Computed values

* Gd2S3-type yttrium sesquioxide, p-type conduction: HSE06 with spin–orbit coupling thermopower at 900 K for a doping level of 1e+18 cm⁻³ 831 μV K⁻¹, thermopower at 900 K for a doping level of 1e+19 cm⁻³ 633 μV K⁻¹, thermopower at 900 K for a doping level of 1e+20 cm⁻³ 434 μV K⁻¹, thermopower at 900 K for a doping level of 1e+21 cm⁻³ 237 μV K⁻¹
* Ag₂MgGeS₄ (I4̄), p-type conduction: HSE06 with spin–orbit coupling thermopower at 900 K for a doping level of 1e+18 cm⁻³ 816 μV K⁻¹, thermopower at 900 K for a doping level of 1e+19 cm⁻³ 617 μV K⁻¹, thermopower at 900 K for a doping level of 1e+20 cm⁻³ 419 μV K⁻¹, thermopower at 900 K for a doping level of 1e+21 cm⁻³ 221 μV K⁻¹
* Ag2HgSiSe2S2 (C2), holes: HSE06 with spin–orbit coupling thermopower at 900 K for a doping level of 1e+18 cm⁻³ 718 μV K⁻¹, thermopower at 900 K for a doping level of 1e+19 cm⁻³ 524 μV K⁻¹, thermopower at 900 K for a doping level of 1e+20 cm⁻³ 328 μV K⁻¹, thermopower at 900 K for a doping level of 1e+21 cm⁻³ 154 μV K⁻¹
* CuGaSnSe₄ (I4̄), n-type carriers: HSE06 with spin–orbit coupling thermopower at 900 K for a doping level of 1e+18 cm⁻³ -469 μV K⁻¹, thermopower at 900 K for a doping level of 1e+19 cm⁻³ -284 μV K⁻¹, thermopower at 900 K for a doping level of 1e+20 cm⁻³ -166 μV K⁻¹
* molybdenum dioxydibromide (Cc), n-type carriers: r2SCAN with spin–orbit coupling thermopower at 900 K for a doping level of 1e+18 cm⁻³ -729 μV K⁻¹, thermopower at 900 K for a doping level of 1e+19 cm⁻³ -540 μV K⁻¹, thermopower at 900 K for a doping level of 1e+20 cm⁻³ -345 μV K⁻¹, thermopower at 900 K for a doping level of 1e+21 cm⁻³ -180 μV K⁻¹
* Th₂Re₂Si₂C (C2/m), n-type carriers: HSE06 with spin–orbit coupling thermopower at 900 K for a doping level of 1e+18 cm⁻³ -15 μV K⁻¹, thermopower at 900 K for a doping level of 1e+19 cm⁻³ -15 μV K⁻¹, thermopower at 900 K for a doping level of 1e+20 cm⁻³ -21 μV K⁻¹, thermopower at 900 K for a doping level of 1e+21 cm⁻³ -52 μV K⁻¹
* α-hafnium tungstate, p-type conduction: r2SCAN with spin–orbit coupling (remark: The holes are so heavy that they may hop rather than move in bands, which the calculation assumes) thermopower at 900 K for a doping level of 1e+18 cm⁻³ 817 μV K⁻¹, thermopower at 900 K for a doping level of 1e+19 cm⁻³ 619 μV K⁻¹, thermopower at 900 K for a doping level of 1e+20 cm⁻³ 420 μV K⁻¹, thermopower at 900 K for a doping level of 1e+21 cm⁻³ 218 μV K⁻¹
* Rb₂C₆O₄Br₂·2H₂O (P2₁/c), p-type conduction: r2SCAN with spin–orbit coupling (remark: The undoped crystal's own electrons and holes change the coefficient by 10 μV/K or more up to 10¹⁸ per cm³ at 900 K, and the second set's often at heavier doping and lower temperature too. Those values hang on the gap, and on giving electrons and holes the same relaxation time. r2SCAN usually makes a gap too narrow. HSE06 gives these bands a gap of 2.29 eV) thermopower at 900 K for a doping level of 1e+18 cm⁻³ 761 μV K⁻¹, thermopower at 900 K for a doping level of 1e+19 cm⁻³ 572 μV K⁻¹, thermopower at 900 K for a doping level of 1e+20 cm⁻³ 373 μV K⁻¹, thermopower at 900 K for a doping level of 1e+21 cm⁻³ 165 μV K⁻¹